With LDA, we obtain for the point defect Au_W in scheelite calcium wolframate (1/8 substitution) a net μ_spin per cell of 3 μ_B and a maximum site-projected spin moment of 0.685 μ_B.
With PBEsol, we obtain for the point defect P_Se in hexagonal S1 Se1 Tl1 Y1 (No. 186) (1/8 substitution) (remark: doubtful) a net μ_spin per cell of 0.209 μ_B and a maximum site-projected spin moment of 0.052 μ_B.
Calculations on the point defect Ta_Se in 2H beta-gallium monoselenide (1/16 substitution) with LDA (remark: doubtful: the moment doesn't fit the electron count, so bands are partly filled on this k-mesh) yield a net μ_spin per cell of 0.528 μ_B and a maximum site-projected spin moment of 0.232 μ_B.
Calculations on the point defect Mg_Li in orthorhombic LiVPO5 (1/4 substitution) with PBEsol+U yield a net μ_spin per cell of 5 μ_B and a maximum site-projected spin moment of 1.381 μ_B.
Calculations on the point defect Cl_Se (site 5 of 6) in triclinic P2 Rb2 Se6 Zn1 (No. 2) (1/24 substitution) with r2SCAN (remark: doubtful: it relaxed to a cell whose proportions differ from the given one's by over 8%) yield a net μ_spin per cell of 1 μ_B and a maximum site-projected spin moment of 0.243 μ_B.
Calculations on the point defect Sr_La (6-fold site) in orthorhombic La3 Nb1 O7 (No. 20) (16.7% Sr doping) with r2SCAN yield a net μ_spin per cell of 1 μ_B and a maximum site-projected spin moment of 0.186 μ_B.
With r2SCAN, we obtain for S substituting for O (5-fold site) in YbCrO3 (Pnma) (1 in 24) (remark: 4f levels left out; 4f moments left out) a net μ_spin per cell of 24 μ_B and a maximum site-projected spin moment of 2.829 μ_B.
With r2SCAN, we obtain for the point defect F_O (4-fold site) in rhombohedral Ni2 O8 Sr1 V2 (No. 148) (1/32 substitution) a net μ_spin per cell of 1 μ_B and a maximum site-projected spin moment of 1.622 μ_B.
Calculations on the point defect Au_Hg in trigonal Cd2 Hg1 Mg3 S6 (No. 156) (1/4 substitution) with r2SCAN (remark: doubtful: the moment doesn't fit the electron count, so bands are partly filled on this k-mesh) yield a net μ_spin per cell of 0.556 μ_B and a maximum site-projected spin moment of 0.144 μ_B.
With WC, we obtain for the point defect Sb_Sn (6-fold site) in a sheet of ditin trioxide (Sn2O3) (1/12 substitution) a net μ_spin per cell of 0.999 μ_B and a maximum site-projected spin moment of 0.190 μ_B.
Calculations on Br substituting for S (site 2 of 2) in MgCu2SiS3Se (Cm) (1 in 12) with LDA yield a net μ_spin per cell of 0.990 μ_B and a maximum site-projected spin moment of 0.509 μ_B.
With r²SCAN+rVV10, we obtain for Ru substituting for S in beta-GaS (P63/mmc) (1 in 16) a net μ_spin per cell of 2 μ_B and a maximum site-projected spin moment of 1.756 μ_B.
Calculations on the point defect Re_Zr in Th3P4-type trizirconium tetranitride (1/12 substitution) with PBEsol (remark: doubtful: the moment doesn't fit the electron count, so bands are partly filled on this k-mesh) yield a net μ_spin per cell of 0.852 μ_B and a maximum site-projected spin moment of 0.312 μ_B.
With r²SCAN+D3(BJ), we obtain for the point defect Se_Br in orthorhombic Br2 I2 Nb1 (No. 71) (1/12 substitution) a net μ_spin per cell of 1 μ_B and a maximum site-projected spin moment of 0.544 μ_B.
With mBJ, we obtain for the point defect S_O in monoclinic Cu2 Ge1 O4 (No. 15) (1/16 substitution) a net μ_spin per cell of 0.000 μ_B and a maximum site-projected spin moment of 0.775 μ_B.
With PBEsol, we obtain for the point defect Bi_Sn in tetragonal Ag2 Mn1 S4 Sn1 (No. 82) (1/4 substitution) (remark: doubtful) a net μ_spin per cell of 0.295 μ_B and a maximum site-projected spin moment of 3.828 μ_B.
With r2SCAN, we obtain for Zn incorporated on the B sublattice in AlBNP (P3m1) (1 in 9) (remark: doubtful: the moment doesn't fit the electron count, so bands are partly filled on this k-mesh) a net μ_spin per cell of 0.553 μ_B and a maximum site-projected spin moment of 0.044 μ_B.
With vdW-DF, we obtain for a neutral H interstitial in Al2CO (I-42d) (32-atom cell) (remark: doubtful) a net μ_spin per cell of 0.248 μ_B and a maximum site-projected spin moment of 0.017 μ_B.
Calculations on a vanadium atom occupying a Si lattice site (site 5 of 5) in 15R-carborundum (1/35 substitution) with r²SCAN+D3(BJ)-ATM (remark: doubtful: the cell isn't fully relaxed) yield a net μ_spin per cell of 1 μ_B and a maximum site-projected spin moment of 0.828 μ_B.
Calculations on a neutral Cs vacancy in Cs2KIrH6 (Fm-3m) (40-atom cell) with vdW-DF2 yield a net μ_spin per cell of 1 μ_B and a maximum site-projected spin moment of 0.189 μ_B.
With r²SCAN+rVV10, we obtain for Ti substituting for Rh in AcRhH6 (R-3m) (1 in 4) a net μ_spin per cell of 1 μ_B and a maximum site-projected spin moment of 0.536 μ_B.
With optPBE-vdW, we obtain for the point defect Vac_Al⁰ (site 4 of 4) in rhombohedral Al4 As1 Ga3 P6 (No. 160) (42 atoms/cell) (remark: doubtful: the moment doesn't fit the electron count, so bands are partly filled on this k-mesh) a net μ_spin per cell of 1.787 μ_B and a maximum site-projected spin moment of 0.239 μ_B.
With PBEsol, we obtain for N substituting for S (site 4 of 5) in Sn3PtS7Se (Cm) (1 in 14) a net μ_spin per cell of 1 μ_B and a maximum site-projected spin moment of 0.571 μ_B.
With PBEsol, we obtain for Ga substituting for Sn (site 1 of 2) in Ca2Sn3O8 (C2/m) (1 in 6) a net μ_spin per cell of 1 μ_B and a maximum site-projected spin moment of 0.143 μ_B.
Calculations on the point defect As_Ni (site 2 of 3) in rhombohedral Ba6 Ni5 O15 (No. 155) (1/5 substitution) with SCAN+rVV10 yield a net μ_spin per cell of 3 μ_B and a maximum site-projected spin moment of 1.624 μ_B.
Calculations on the point defect W_Ta in tetragonal Cu2 Li1 Se4 Ta1 (No. 111) (1/4 substitution) with vdW-DF-C09 yield a net μ_spin per cell of 1 μ_B and a maximum site-projected spin moment of 0.550 μ_B.
With rVV10, we obtain for a vanadium atom occupying a Pt lattice site in 1T-platinum disulphide (25% V doping) (remark: doubtful: the moment doesn't fit the electron count, so bands are partly filled on this k-mesh) a net μ_spin per cell of 1.207 μ_B and a maximum site-projected spin moment of 1.292 μ_B.
Calculations on the point defect Zn_Ag in cubic silver tetracyanoborate (AgBC4N4) (No. 215) (14.3% Zn doping) with r2SCAN yield a net μ_spin per cell of 1 μ_B and a maximum site-projected spin moment of 0.042 μ_B.
With r2SCAN, we obtain for the point defect Na_Sr in tetragonal Cu1 F1 Se1 Sr1 (No. 129) (25% Na doping) (remark: doubtful) a net μ_spin per cell of 0.328 μ_B and a maximum site-projected spin moment of 0.043 μ_B.
Calculations on the point defect Ga_Zn (4-fold site) in hexagonal La1 N3 Zn3 (No. 194) (1/18 substitution) with DD-r²SCANH (remark: doubtful) yield a net μ_spin per cell of 0.999 μ_B.
With PBEsol, we obtain for the point defect Co_Zr in scheelite-type zirconium orthogermanate (25% Co doping) a net μ_spin per cell of 5 μ_B and a maximum site-projected spin moment of 3.068 μ_B.
With HSE06, we obtain for the point defect Ni_Cr (site 1 of 2) in rhombohedral Cr2 Hf1 N4 Zr1 (No. 160) (1/8 substitution) a net μ_spin per cell of 20.82 μ_B and a maximum site-projected spin moment of 2.608 μ_B.